Simulation summary

| compound | symmetry | case | functional | remark | gallium-69 contact hyperfine constant [MHz] | ⁶⁹Ga anisotropic hyperfine parameter b (A∥ = a + 2b) [MHz] |
|---|---|---|---|---|---|---|
| wurtzite GaN | P63mc | interstitial N, charge +2, spin 1/2, about C1 symmetry, nucleus: Ga with 4 N at 1.87 to 2.12 Å, 2.12 Å from the atom with the most spin | HSE06 | the isotropic part lacks core polarization | -7.99 | 2.02 |